| Crystal | Space group | System | Theory | Defect formation energy [eV] |
|---|---|---|---|---|
| zinc-blende ZnSe | F-43m | neutral Se vacancy, Se-rich | DFT-HSE06 | 4.0 |
| cubic ordered Mg$_{0.75}$Cd$_{0.25}$Se | P$\bar{4}$3m, cubic | neutral point defect V$_\text{Mg}$, magnesium chemical potential at its upper limit | r²SCAN+rVV10 | 5.7 |
| tetragonal Al$_2$Se$_2$Te | I4$_1$md, tetragonal | neutral point defect V$_\text{Al}$, aluminum chemical potential at its upper limit | DFT-r2SCAN | 3.7 |
| Sm2TlTe | R-3m | neutral Tl vacancy, Tl-rich | r²SCAN+rVV10 | 1.9 |
| tetragonal bismuth copper selenium oxide | P4/nmm, tetragonal | neutral point defect V$_\text{Bi}$, bismuth chemical potential at its upper limit | r²SCAN+rVV10 | 1.2 |
| ZnBeSe2 | I-42d | neutral Zn vacancy, Zn-rich | r²SCAN+rVV10 | 3.8 |
| Ti4TaN4 | I4/m | neutral N vacancy, N-rich | DFT-r2SCAN | 3.6 |
| Mn6Au(P3O10)(P2O7)2 | P21/m | neutral O vacancy, O-rich | r²SCAN+U | 2.1 |
| NaInTe2 | I4/mcm | neutral In vacancy, In-rich | DFT-r2SCAN | 3.1 |
| cubic O$_4$Sc$_2$Zn | Fd$\bar{3}$m, cubic | neutral point defect V$_\text{O}$, oxygen chemical potential at its upper limit | DFT-r2SCAN | 6.2 |
| TlPrTe2 (thallium praseodymium telluride) | R-3m, no. 166 | neutral V_Tl center, thallium chemical potential at its upper limit | r²SCAN+rVV10 | 0.8 |
| Ti6AlSi | P-6m2 | neutral Ti vacancy, Ti-rich | DFT-r2SCAN | 1.9 |